rhombohedral Ga2In2P3As [R3m, #160], Se_P center (next to 3 Ga and 1 In), site fraction 1/12 by DFT-r2SCAN → a 4.086 Å, unit-cell edge length c 39.88 Å, mean dopant-site bond length (CN = 4) 2.653 Å, change in cell volume per atom 1.962 %
monoclinic SnSi2N4(010) surface [P21/m, #11], 6.1 Å thick film by DFT-PBEsol → electron affinity χ 5.19 eV
TaNbVCN2 [Pm] by PET-OMat-S (machine-learned potential) → bulk modulus B 264 GPa
rhombohedral Al3ScO6 [R3, #146], neutral V_Al center (site 1 of 3), supercell of 40 atoms by DFT (LDA) → cell spin magnetic moment 3 μB, maximum site-projected spin moment 0.339 μB
cubic NaSi2(001) surface [P4132, #213], 4.8 Å thick film by rSCAN → work function φ 3.63 eV
B4 MgO(10-10) surface, 14.3 Å thick film by HSE03 → ionization energy 6.37 eV; vs expt.: MgO (Fm-3m): ionisation energy 6.7 eV (MIES)
pyrargyrite (Ag3SbS3), Sn_Sb center, site fraction 1/6 by DFT-PBEsol (remark: doubtful) → cell spin magnetic moment 0.004 μB, maximum site-projected spin moment 0.000 μB
B1 InN by DFT-r2SCAN → bulk modulus B 187 GPa; vs expt.: bulk modulus 170 GPa (rocksalt)
β′-AgZn [Pm-3m] by DFT-PBE → a 3.184 Å, density ρ 8.911 g/cc, average nearest-neighbor distance ⟨d_NN⟩ 2.758 Å, Ag–neighbour distance averaged over the 8 closest atoms 2.758 Å; vs expt.: a = 3.16 Å (β', cP2)
rhombohedral Sn3Ge3N8 [R3, #146], C_N center (next to 3 Ge), site fraction 1/16 by DFT-PBEsol → cell spin magnetic moment 1 μB, maximum site-projected spin moment 0.355 μB
trigonal AlGaN2(11-20) surface [P3m1, #156], 7.9 Å thick film by DFT-PBEsol → ionization energy 5.75 eV
rhombohedral InYCl2 [R3m, #160] by PBE+D3(BJ) → a 3.632 Å, unit-cell edge length c 26.96 Å, density ρ 4.442 g/cc, average nearest-neighbor distance ⟨d_NN⟩ 2.747 Å, mean interlayer distance 8.988 Å
cubic CdCr6Ge [Pm-3, #200], neutral V_Ge center, 32-atom supercell, referenced to the pure elements by DFT-PBEsol → formation energy E_f 3.53 eV
Nb2CN [P3m1] by PET-MAD-S 1.6 (machine-learned potential) → average volume per atom 13.7 Å³ per atom
PtZrSn2S8, atomically thin sheet by DFT-PBEsol → calculated band-gap energy 1.05 eV
trigonal MnCd2S3 [P3m1, #156] by DFT-r2SCAN (remark: not the ground state) → maximum site-projected spin moment 4.340 μB